DFT results

With DFT (r2SCAN), we obtain for a Mo2V3B6(101) slab (space group Cmmm) a specific surface energy of 2.94 J m-2.

With DFT (r2SCAN), we obtain for Ni4NaAs12 (space group Im-3) a heat of formation of -0.23 eV per atom.

Calculations on stannite CdCu2SiTe4 (space group I-42m) with a photovoltaic cell's simulation (drift-diffusion, with HSE06's gap and AMSET on r2SCAN's bands) yield an optical-to-electrical conversion efficiency under 405 nm laser irradiation of 19.8 %, a fill factor (FF) under a 405 nm laser of 80 %, a short-circuit current per unit incident power under 405 nm laser illumination of 326 mA/W and an open-circuit voltage under 405 nm laser illumination of 0.76 V.

Calculations on the (100) surface of NaH (space group Fm-3m) with r2SCAN+rVV10 yield an ionization potential of 4.42 eV.

With PBEsol+DMFT at 600 K with a fixed double counting, we obtain for Mo2Hf2C3 (space group R-3m) (double counting: fixed, bands: pbesol, kelvin: 600) a DMFT magnetic-ion character of the band-edge states (lesser of the two edge values, 0 if there is no gap or a broad band defines it) of 0.00 %.

Calculations on Pd7Co (space group I4/mmm) with DFT (r2SCAN) yield a net magnetic moment μ of 0.55 Bohr magnetons per atom.

With r2SCAN+DMFT at 600 K with a fixed double counting, paramagnetic, we obtain for AlNi6Ge (space group Fm-3m) (double counting: fixed, bands: r2scan, kelvin: 600) a gap in the paramagnetic DMFT spectral function of 0.0 eV.

With r2SCAN+rVV10, we obtain for AgCdInS3 (space group Cc) a heat of formation of -0.62 eV per atom.

With DFT (r2SCAN), we obtain for an IrNiCa2O6(011) slab (space group P21/c) a specific surface energy of 1.24 J m-2.

With DFT (r2SCAN), we obtain for CaCr2Se4 (space group P2/m) (remark: the magnetic order is undecided) a net magnetic moment μ of 0.86 Bohr magnetons per atom.

With PBEsol+DMFT at 600 K with U = 6.6 eV and a fixed double counting, paramagnetic, we obtain for Al2Fe3Ge4 (space group Cmcm) (u: 6.6, double counting: fixed, bands: pbesol, kelvin: 600) a gap in the paramagnetic DMFT spectral function of 0.0 eV, a DMFT mass enhancement of 1.36, a DMFT Sommerfeld coefficient C_el/T per formula unit of 17.8 mJ/(mol K²), a DMFT long-time local moment along one axis in the paramagnetic state, maximum over sites of 0.24 μB and a maximum DMFT instantaneous local moment √⟨m_z²⟩ of 1.706 μB.

With DFT (r2SCAN), we obtain for Cs2SiO2(OH)2 (space group C2/c) an atomic volume of 16.7 Å³ per atom.

Calculations on MnZrO3 (space group R3c) with r2SCAN+U yield a heat of formation of -3.06 eV per atom.

Calculations on TiFeLi2O4 (space group Cm) with hybrid DFT (HSE06) yield a heat of formation of -2.42 eV per atom.

With DFT (r2SCAN), we obtain for InNbHfC (space group P-3m1) a crystal density of 9.92 g/cc, an energy relative to competing phases of 13 meV atom⁻¹, an energy of cohesion of 6.37 eV per atom and a total DOS at the Fermi energy of 0.26 per eV per atom.

Calculations on Sr2HCl2F (space group P4/nmm) with AFQMC on cohesion (with the RPA's size correction) yield an auxiliary-field QMC cohesive energy E_coh of 4.246 eV per atom and a relative correlation contribution to the cohesive energy of 23 %.

With DFT (r2SCAN), we obtain for a BeCu3(102) slab (space group P4/mmm) a specific surface energy of 1.76 J m-2.

Calculations on fresnoite-type V3Rb2O8 with derived from the RPA on the spins' coupling (on r2SCAN+U's orbitals) (remark: too small to rank the orders) yield a ΔE_RPA = E(FM) − E(lowest antiparallel order) of 0.0 meV per magnetic atom.

With r2SCAN+DMFT at 600 K with a fixed double counting, paramagnetic, we obtain for Ga4ZnMn5 (space group P4/mmm) a gap in the paramagnetic DMFT spectral function of 0.0 eV, a maximum DMFT instantaneous local moment √⟨m_z²⟩ of 3.24 μB and a DMFT long-time local moment along one axis in the paramagnetic state, maximum over sites of 2.96 μB.

With the RPA on a second structure type (on r2SCAN's orbitals), we obtain for NiRhAs (space group P4/nmm) a relative energy ΔE of the half-Heusler structure (RPA) of 122 meV atom⁻¹ and an absolute value of the energy difference ΔE with respect to the half-Heusler (C1_b) polymorph in the random-phase approximation of 122 meV atom⁻¹.

Calculations on Cd3Te2Se (space group P3m1) with hybrid DFT (HSE06) yield a computed E_g^dir of 1.14 eV.

Calculations on CaNa2O2 (space group P-3m1) with DFT (r2SCAN) yield a heat of formation of -2.04 eV per atom.

Calculations on the (130) surface of CaNiGa2 (space group Cmcm) (no spin) with DFT (r2SCAN) yield a work function φ of 3.59 eV.

With DFT (r2SCAN), we obtain for Zr2NiN2 (space group I4/mmm) an atomic volume of 12.1 Å³ per atom.

Calculations on Ba4SbAsO (space group I4mm) with the RPA on the volume (on r2SCAN's orbitals) yield a RPA equilibrium volume of 34.43 Å³ per atom.

Calculations on Fe2Mn3Si3 (space group P63/mcm) with DFT (r2SCAN) yield an atomic volume of 12.2 Å³ per atom.

With r2SCANh, we obtain for AgSbTe (space group C2/m) an atomic volume of 29.8 Å³ per atom.

Calculations on the (021) surface of AsCl3 (space group P212121) with r2SCAN+rVV10 yield a specific surface energy of 0.12 J m-2.

With DFT (PBEsol), we obtain for the (11-21) surface of C14 TiZn2 (space group P63/mmc) a specific surface energy of 1.88 J m-2.

With DFT (r2SCAN), we obtain for Ga3Ti2Hf3 (space group P63/mcm) a crystal density of 9.63 g/cc, an energy relative to competing phases of -49 meV atom⁻¹, an energy of cohesion of 5.18 eV per atom and a total DOS at the Fermi energy of 0.55 per eV per atom.

Calculations on PbMn2O6 (space group P-31m) with derived from the RPA on the spins' coupling (on r2SCAN+U's orbitals) yield a ΔE_RPA = E(FM) − E(lowest antiparallel order) of 9 meV per magnetic atom.

With DFT (PBEsol), we obtain for Al16Rh7Ti6 (space group Fm-3m) a crystal density of 5.51 g/cc and a total DOS at the Fermi energy of 0.59 per eV per atom.